the gas-phase reaction Ru(dmpd)2 + Si(OH)4 → Ru(OSi(OH)3)(dmpd) + Hdmpd (second reactant: a molecular model of a silanol, in a model with no Si-H; surface modeled: silica; Hdmpd: 2,4-dimethyl-1,3-pentadiene, dmpd: 2,4-dimethylpentadienyl) was studied in PW6B95-D3(BJ)//ωB97X-D3(BJ) (remark: not checked against measurements; the saddle lies below the separated products; part of the path wasn't followed, so the barrier may be higher), where its activation enthalpy at 298 K (from separated reactants, singlet path) equals 54.4 kJ/mol. Within non-spin-polarized r2SCAN+rVV10//rev-vdW-DF2 in VASP, the reaction I2* → 2 I* on tetragonal MoSi2(112) (remark: the same calculation in rev-vdW-DF2 missed its lab check; these minima needn't be the lowest) is found to have a forward barrier from the local minimum just before the transition state of 0.046 eV and a reverse barrier from the local minimum just after the transition state of 2.065 eV. Tetrakis(dimethylamido)hafnium adsorbed on a full inhibitor layer of aniline (bound by aniline + OH* → C6H6N* + H2O; 2.3 per nm²), less one molecule per cell, on hydroxylated (-111) surface of monoclinic ZrO<sub>2</sub>, with 4.5 bridging OH groups per nm² (1.33 nm² cell, gas at 10 Pa) was studied in transition-state theory on optB88-vdW//r2SCAN+rVV10 (remark: not checked against measurements; with estimated vibrations), where its log10 of the equilibrium fractional coverage by the intact molecule, ignoring reactions (250 °C) equals -3.2. Within RPA+rSE@PBEsol//r2SCAN+rVV10, SiMe3(NMe2) adsorbed on amorphous Si3N4 with 4.3 NH2 and 4.3 NH per nm² (coverage 0.86 per nm², intact) (remark: not checked against measurements; one small patch, and a learned potential made the glass; the surface is metastable, as it has a lower form) is found to have an adsorption energy (negative if bound) of -0.64 eV. An In atom (bonded to 4 O; to 5 O without the defect; 2.65 Å from the defect) at an O vacancy holding one H (charge +1; as H on metal; the missing O was bonded to 3 In and 1 Ga; nearest metals In at 2.0 Å, Ga at 2.0 Å, In at 2.7 Å, In at 3.3 Å and Ga at 3.6 Å) in amorphous In-Ga-Zn oxide (In:Ga:Zn = 2:1:1) was studied in r2SCAN (remark: such values missed their lab check, which had only other elements; a learned potential made the glass), where its quadrupole coupling C_Q of ¹¹⁵In equals 345 MHz and its field-gradient asymmetry η equals 0.64. Within rev-vdW-DF2 with HSE06 band edges, As on Zr's site in HfZrO4 (P-1) (an ordered alloy, with the pure elements as reservoirs) (remark: not checked against measurements) is found to have a formation energy with Fermi level in mid gap of 7.56 eV and a most stable charge with Fermi level in mid gap of -1 e. the (21-30)-oriented 180° domain wall in GaP with the wurtzite structure (an IDB* with a kink every 2½ cells, whose step moves those kinks, at +3% biaxial strain across the polar axis) was studied in r2SCAN+rVV10 (remark: this method missed its lab check), where its expansion across the wall equals 10 pm. P replacing Al at the coherent twin interface with (111) twin plane in cubic Al (Fm-3m, no. 225) was studied in r2SCAN (VASP), where its relaxation volume (far from the fault) equals -2.0 Å³. The point defect Co<sub>Ga</sub> in GaN (charge -1, 3 unpaired electrons) was studied in PBEsol, where its on-site force constant of Co (softest direction) equals 11.3 eV/Å², its on-site force constant of Co (intermediate direction) equals 11.3 eV/Å² and its on-site force constant of Co (stiffest direction) equals 11.4 eV/Å². The point defect Mg<sub>B</sub> in c-BAs (charge -1) was studied in HSE06, where its distance from Mg to As (the 4 nearest As) equals 2.33 Å and its stretching force constant between Mg and As (the 4 nearest As) equals 11.5 eV/Å². Within a collision-limit estimate on ωB97M-V//PBE0-D3(BJ), the gas-phase reaction Mo(O)H4 → Mo(O)H3 + H (remark: not checked against measurements; a structure keeps a stray imaginary mode) is found to have a log10 of an upper bound on the high-pressure rate constant in s⁻¹ (200 °C) of -10.9, a log10 of an upper bound on the high-pressure rate constant in s⁻¹ (300 °C) of -5.9 and a log10 of an upper bound on the high-pressure rate constant in s⁻¹ (400 °C) of -2.5. a single gas-phase pair of neutral V and Fe atoms (lowest electronic state found, relative to the separate atoms) was studied in scalar-relativistic LDA (remark: not checked against measurements), where its interaction energy (1.1 Å apart) equals 21.92 eV, its interaction energy (1.2 Å apart) equals 8.445 eV, its interaction energy (1.3 Å apart) equals 0.986 eV, its interaction energy (1.4 Å apart) equals -2.832 eV, its interaction energy (1.5 Å apart) equals -4.543 eV and its interaction energy (1.6 Å apart) equals -5.095 eV. a single gas-phase pair of neutral Si and V atoms (lowest electronic state found) was studied in scalar-relativistic r2SCAN, where its energy of the next electron configuration found above the lowest (0.7 Å apart) equals 0.57 eV, its energy of the next electron configuration found above the lowest (0.8 Å apart) equals 0.05 eV, its energy of the next electron configuration found above the lowest (0.9 Å apart) equals 0.09 eV, its energy of the next electron configuration found above the lowest (1 Å apart) equals 0.80 eV, its energy of the next electron configuration found above the lowest (1.2 Å apart) equals 0.80 eV and its energy of the next electron configuration found above the lowest (1.3 Å apart) equals 0.13 eV. the appearance of H⁺ from gaseous InH<sub>2</sub>(NH<sub>3</sub>) under electron impact (co-products: InH(NH<sub>3</sub>) + 2 e⁻) was studied in CCSD(T)//ωB97X-D3(BJ) (remark: not checked against measurements), where its thermochemical threshold energy at 0 K equals 15.21 eV. Within r2SCAN+rVV10//rev-vdW-DF2, the surface reaction CH<sub>2</sub>CN(ads) + O(ads) → CHCN(ads) + OH(ads) on Ni(111) (remark: the same calculation in rev-vdW-DF2 missed its lab check) is found to have an activation barrier from the separately adsorbed reactants of 1.20 eV. Within LDA, Gd-doped layered hexagonal GaN (41.7% of cation sites, layers held flat) (stress-free, one quasi-random Ga28Gd20N48 cell) (remark: not checked against measurements) is found to have an energy relative to the wurtzite phase of 193.6 meV per formula unit.